First-principles data

argon–vanadium neutral-atom pair in isolation, Φ = V/VC, with VC the bare-nucleus Coulomb repulsion, lowest electronic state found / scalar-relativistic r2SCAN (remark: not checked against measurements; r2SCAN's free V atom has a configuration that isn't the lowest in CCSD(T)) / interatomic screening function at 1.4 Å separation 0.00407 / interatomic screening function at 1.5 Å separation 0.00295 / interatomic screening function at 1.6 Å separation 0.00210 / interatomic screening function at 1.8 Å separation 0.00101 / interatomic screening function at 2 Å separation 0.000458 / interatomic screening function at 2.2 Å separation 0.000198
an isolated pair of neutral Ga and Te atoms, lowest electronic state found, the interaction energy over the bare nuclei's repulsion / scalar-relativistic r2SCAN (remark: not checked against measurements) / interatomic screening function at 0.8 Å separation 0.0161 / interatomic screening function at 0.9 Å separation 0.0110 / interatomic screening function at 1 Å separation 0.00752 / interatomic screening function at 1.1 Å separation 0.00517 / interatomic screening function at 1.2 Å separation 0.00359 / interatomic screening function at 1.3 Å separation 0.00250
an isolated pair of neutral Ga atoms, lowest electronic state found, the interaction energy over the bare nuclei's repulsion / scalar-relativistic r2SCAN (remark: not checked against measurements) / interatomic screening function at 2 Å separation -9.71e-05 / interatomic screening function at 2.2 Å separation -0.000220
aluminum–argon neutral-atom pair in isolation, Φ = V/VC, with VC the bare-nucleus Coulomb repulsion, lowest electronic state found / scalar-relativistic r2SCAN (remark: not checked against measurements) / interatomic screening function at 1.5 Å separation 0.00488 / interatomic screening function at 1.6 Å separation 0.00357 / interatomic screening function at 1.8 Å separation 0.00197 / interatomic screening function at 2 Å separation 0.00113 / interatomic screening function at 2.2 Å separation 0.000668 / interatomic screening function at 2.4 Å separation 0.000398
calcium–krypton neutral-atom pair in isolation, Φ = V/VC, with VC the bare-nucleus Coulomb repulsion, lowest electronic state found / scalar-relativistic r2SCAN (remark: not checked against measurements) / interatomic screening function at 2 Å separation 0.000881 / interatomic screening function at 2.2 Å separation 0.000495 / interatomic screening function at 2.4 Å separation 0.000287 / interatomic screening function at 2.6 Å separation 0.000177 / interatomic screening function at 2.8 Å separation 0.000118 / interatomic screening function at 3 Å separation 8.49e-05
sodium–manganese neutral-atom pair in isolation, Φ = V/VC, with VC the bare-nucleus Coulomb repulsion, lowest electronic state found / scalar-relativistic r2SCAN (remark: not checked against measurements) / interatomic screening function at 0.45 Å separation 0.0883 / interatomic screening function at 0.5 Å separation 0.0710 / interatomic screening function at 0.6 Å separation 0.0482 / interatomic screening function at 0.7 Å separation 0.0349 / interatomic screening function at 0.8 Å separation 0.0261 / interatomic screening function at 0.9 Å separation 0.0193
an isolated pair of neutral Kr and Lu atoms, lowest electronic state found, the interaction energy over the bare nuclei's repulsion / scalar-relativistic r2SCAN (remark: not checked against measurements) / interatomic screening function at 2.4 Å separation 9.01e-05 / interatomic screening function at 2.6 Å separation 5.26e-05 / interatomic screening function at 2.8 Å separation 3.12e-05 / interatomic screening function at 3 Å separation 1.88e-05 / interatomic screening function at 3.25 Å separation 9.8e-06 / interatomic screening function at 3.5 Å separation 4.66e-06
an isolated pair of neutral B and Ba atoms, lowest electronic state found, the interaction energy over the bare nuclei's repulsion / scalar-relativistic r2SCAN (remark: not checked against measurements) / interatomic screening function at 0.45 Å separation 0.0911 / interatomic screening function at 0.5 Å separation 0.0760 / interatomic screening function at 0.6 Å separation 0.0531 / interatomic screening function at 0.7 Å separation 0.0379 / interatomic screening function at 0.8 Å separation 0.0280 / interatomic screening function at 0.9 Å separation 0.0210
an isolated pair of neutral N and Cl atoms, lowest electronic state found, the interaction energy over the bare nuclei's repulsion / scalar-relativistic r2SCAN (remark: not checked against measurements) / interatomic screening function at 0.1 Å separation 0.522 / interatomic screening function at 0.125 Å separation 0.459 / interatomic screening function at 0.15 Å separation 0.408 / interatomic screening function at 0.2 Å separation 0.327 / interatomic screening function at 0.25 Å separation 0.262 / interatomic screening function at 0.3 Å separation 0.208
beryllium–boron neutral-atom pair in isolation, Φ = V/VC, with VC the bare-nucleus Coulomb repulsion, lowest electronic state found / scalar-relativistic r2SCAN (remark: not checked against measurements) / interatomic screening function at 0.25 Å separation 0.333 / interatomic screening function at 0.3 Å separation 0.272 / interatomic screening function at 0.35 Å separation 0.222 / interatomic screening function at 0.4 Å separation 0.183 / interatomic screening function at 0.45 Å separation 0.153 / interatomic screening function at 0.5 Å separation 0.130
palladium–silver neutral-atom pair in isolation, Φ = V/VC, with VC the bare-nucleus Coulomb repulsion, lowest electronic state found / scalar-relativistic r2SCAN (remark: not checked against measurements) / interatomic screening function at 1.4 Å separation 0.00178 / interatomic screening function at 1.5 Å separation 0.00121 / interatomic screening function at 1.6 Å separation 0.000795 / interatomic screening function at 1.8 Å separation 0.000299 / interatomic screening function at 2 Å separation 5.59e-05 / interatomic screening function at 2.2 Å separation -5.97e-05
lithium–iron neutral-atom pair in isolation, Φ = V/VC, with VC the bare-nucleus Coulomb repulsion, lowest electronic state found / scalar-relativistic r2SCAN (remark: not checked against measurements) / interatomic screening function at 0.3 Å separation 0.188 / interatomic screening function at 0.35 Å separation 0.149 / interatomic screening function at 0.4 Å separation 0.119 / interatomic screening function at 0.45 Å separation 0.0971 / interatomic screening function at 0.5 Å separation 0.0804 / interatomic screening function at 0.6 Å separation 0.0560
an isolated pair of neutral Y and Lu atoms, lowest electronic state found, the interaction energy over the bare nuclei's repulsion / scalar-relativistic r2SCAN (remark: not checked against measurements) / interatomic screening function at 0.8 Å separation 0.0113 / interatomic screening function at 0.9 Å separation 0.00785 / interatomic screening function at 1 Å separation 0.00544 / interatomic screening function at 1.1 Å separation 0.00380 / interatomic screening function at 1.2 Å separation 0.00269 / interatomic screening function at 1.3 Å separation 0.00190
magnesium–tin neutral-atom pair in isolation, Φ = V/VC, with VC the bare-nucleus Coulomb repulsion, lowest electronic state found / scalar-relativistic r2SCAN (remark: not checked against measurements) / interatomic screening function at 0.5 Å separation 0.0662 / interatomic screening function at 0.6 Å separation 0.0458 / interatomic screening function at 0.7 Å separation 0.0331 / interatomic screening function at 0.8 Å separation 0.0244 / interatomic screening function at 0.9 Å separation 0.0172 / interatomic screening function at 1 Å separation 0.0121
an isolated pair of neutral Fe and Te atoms, lowest electronic state found, the interaction energy over the bare nuclei's repulsion / scalar-relativistic r2SCAN (remark: not checked against measurements) / interatomic screening function at 0.3 Å separation 0.130 / interatomic screening function at 0.35 Å separation 0.103 / interatomic screening function at 0.4 Å separation 0.0822 / interatomic screening function at 0.45 Å separation 0.0667 / interatomic screening function at 0.5 Å separation 0.0535 / interatomic screening function at 0.6 Å separation 0.0343
chromium–yttrium neutral-atom pair in isolation, Φ = V/VC, with VC the bare-nucleus Coulomb repulsion, lowest electronic state found / scalar-relativistic r2SCAN (remark: not checked against measurements) / interatomic screening function at 2 Å separation -1.67e-05 / interatomic screening function at 2.2 Å separation -8.09e-05
gallium–mercury neutral-atom pair in isolation, Φ = V/VC, with VC the bare-nucleus Coulomb repulsion, lowest electronic state found / scalar-relativistic r2SCAN (remark: not checked against measurements) / interatomic screening function at 2.4 Å separation -1.12e-05 / interatomic screening function at 2.6 Å separation -2.5e-05
an isolated pair of neutral Na and Hf atoms, lowest electronic state found, the interaction energy over the bare nuclei's repulsion / scalar-relativistic r2SCAN (remark: not checked against measurements; lacks spin-orbit coupling, which matters here) / interatomic screening function at 0.9 Å separation 0.0109 / interatomic screening function at 1 Å separation 0.00804 / interatomic screening function at 1.1 Å separation 0.00594 / interatomic screening function at 1.2 Å separation 0.00437 / interatomic screening function at 1.3 Å separation 0.00320 / interatomic screening function at 1.4 Å separation 0.00233
yttrium–barium neutral-atom pair in isolation, Φ = V/VC, with VC the bare-nucleus Coulomb repulsion, lowest electronic state found / scalar-relativistic r2SCAN (remark: not checked against measurements) / interatomic screening function at 1.4 Å separation 0.00280 / interatomic screening function at 1.5 Å separation 0.00209 / interatomic screening function at 1.6 Å separation 0.00155 / interatomic screening function at 1.8 Å separation 0.000814 / interatomic screening function at 2 Å separation 0.000398 / interatomic screening function at 2.2 Å separation 0.000172
arsenic–xenon neutral-atom pair in isolation, Φ = V/VC, with VC the bare-nucleus Coulomb repulsion, lowest electronic state found / scalar-relativistic r2SCAN (remark: not checked against measurements) / interatomic screening function at 0.3 Å separation 0.122 / interatomic screening function at 0.35 Å separation 0.0971 / interatomic screening function at 0.4 Å separation 0.0775 / interatomic screening function at 0.45 Å separation 0.0614 / interatomic screening function at 0.5 Å separation 0.0496 / interatomic screening function at 0.6 Å separation 0.0339
magnesium–ruthenium neutral-atom pair in isolation, Φ = V/VC, with VC the bare-nucleus Coulomb repulsion, lowest electronic state found / scalar-relativistic r2SCAN (remark: not checked against measurements) / interatomic screening function at 1.1 Å separation 0.00839 / interatomic screening function at 1.2 Å separation 0.00586 / interatomic screening function at 1.3 Å separation 0.00414 / interatomic screening function at 1.4 Å separation 0.00287 / interatomic screening function at 1.5 Å separation 0.00196 / interatomic screening function at 1.6 Å separation 0.00131
silicon–silver neutral-atom pair in isolation, Φ = V/VC, with VC the bare-nucleus Coulomb repulsion, lowest electronic state found / scalar-relativistic r2SCAN (remark: not checked against measurements) / interatomic screening function at 0.5 Å separation 0.0647 / interatomic screening function at 0.6 Å separation 0.0445 / interatomic screening function at 0.7 Å separation 0.0318 / interatomic screening function at 0.8 Å separation 0.0230 / interatomic screening function at 0.9 Å separation 0.0158 / interatomic screening function at 1 Å separation 0.0107
platinum–mercury neutral-atom pair in isolation, Φ = V/VC, with VC the bare-nucleus Coulomb repulsion, lowest electronic state found / scalar-relativistic r2SCAN (remark: not checked against measurements; lacks spin-orbit coupling, which matters here) / interatomic screening function at 1.2 Å separation 0.00200 / interatomic screening function at 1.3 Å separation 0.00141 / interatomic screening function at 1.4 Å separation 0.000978 / interatomic screening function at 1.5 Å separation 0.000671 / interatomic screening function at 1.6 Å separation 0.000451 / interatomic screening function at 1.8 Å separation 0.000186
boron–silver neutral-atom pair in isolation, Φ = V/VC, with VC the bare-nucleus Coulomb repulsion, lowest electronic state found / scalar-relativistic r2SCAN (remark: not checked against measurements) / interatomic screening function at 0.9 Å separation 0.0152 / interatomic screening function at 1 Å separation 0.0101 / interatomic screening function at 1.1 Å separation 0.00662 / interatomic screening function at 1.2 Å separation 0.00425 / interatomic screening function at 1.3 Å separation 0.00258 / interatomic screening function at 1.4 Å separation 0.00137
an isolated pair of neutral He and Sb atoms, lowest electronic state found, the interaction energy over the bare nuclei's repulsion / scalar-relativistic r2SCAN (remark: not checked against measurements) / interatomic screening function at 0.8 Å separation 0.0317 / interatomic screening function at 0.9 Å separation 0.0227 / interatomic screening function at 1 Å separation 0.0162 / interatomic screening function at 1.1 Å separation 0.0117 / interatomic screening function at 1.2 Å separation 0.00850 / interatomic screening function at 1.3 Å separation 0.00635
an isolated pair of neutral Co and Re atoms, lowest electronic state found, the interaction energy over the bare nuclei's repulsion / scalar-relativistic r2SCAN (remark: not checked against measurements) / interatomic screening function at 0.3 Å separation 0.113 / interatomic screening function at 0.35 Å separation 0.0872 / interatomic screening function at 0.4 Å separation 0.0672 / interatomic screening function at 0.45 Å separation 0.0527 / interatomic screening function at 0.5 Å separation 0.0419 / interatomic screening function at 0.6 Å separation 0.0270
sodium–tin neutral-atom pair in isolation, Φ = V/VC, with VC the bare-nucleus Coulomb repulsion, lowest electronic state found / scalar-relativistic r2SCAN (remark: not checked against measurements) / interatomic screening function at 2 Å separation 0.000353 / interatomic screening function at 2.2 Å separation -1.07e-05 / interatomic screening function at 2.4 Å separation -0.000248
vanadium–bismuth neutral-atom pair in isolation, Φ = V/VC, with VC the bare-nucleus Coulomb repulsion, lowest electronic state found / scalar-relativistic r2SCAN (remark: not checked against measurements; r2SCAN's free V atom has a configuration that isn't the lowest in CCSD(T); lacks spin-orbit coupling, which matters here) / interatomic screening function at 1 Å separation 0.00724 / interatomic screening function at 1.1 Å separation 0.00536 / interatomic screening function at 1.2 Å separation 0.00393 / interatomic screening function at 1.3 Å separation 0.00282 / interatomic screening function at 1.4 Å separation 0.00202 / interatomic screening function at 1.5 Å separation 0.00142
an isolated pair of neutral P and Co atoms, lowest electronic state found, the interaction energy over the bare nuclei's repulsion / scalar-relativistic r2SCAN (remark: not checked against measurements; r2SCAN's free Co atom has a configuration that isn't the lowest in CCSD(T)) / interatomic screening function at 1.4 Å separation 0.00137 / interatomic screening function at 1.5 Å separation 0.000591 / interatomic screening function at 1.6 Å separation 2.87e-05 / interatomic screening function at 1.8 Å separation -0.000652 / interatomic screening function at 2 Å separation -0.000926
an isolated pair of neutral He and Ta atoms, lowest electronic state found, the interaction energy over the bare nuclei's repulsion / scalar-relativistic r2SCAN (remark: not checked against measurements) / interatomic screening function at 0.35 Å separation 0.111 / interatomic screening function at 0.4 Å separation 0.0894 / interatomic screening function at 0.45 Å separation 0.0726 / interatomic screening function at 0.5 Å separation 0.0591
helium–rhenium neutral-atom pair in isolation, Φ = V/VC, with VC the bare-nucleus Coulomb repulsion, lowest electronic state found / scalar-relativistic r2SCAN (remark: not checked against measurements) / interatomic screening function at 0.1 Å separation 0.428 / interatomic screening function at 0.125 Å separation 0.366 / interatomic screening function at 0.15 Å separation 0.314 / interatomic screening function at 0.2 Å separation 0.232 / interatomic screening function at 0.25 Å separation 0.176 / interatomic screening function at 0.3 Å separation 0.138
niobium–gold neutral-atom pair in isolation, Φ = V/VC, with VC the bare-nucleus Coulomb repulsion, lowest electronic state found / scalar-relativistic r2SCAN (remark: not checked against measurements) / interatomic screening function at 0.35 Å separation 0.0814 / interatomic screening function at 0.4 Å separation 0.0640 / interatomic screening function at 0.45 Å separation 0.0502 / interatomic screening function at 0.5 Å separation 0.0396 / interatomic screening function at 0.6 Å separation 0.0259 / interatomic screening function at 0.7 Å separation 0.0175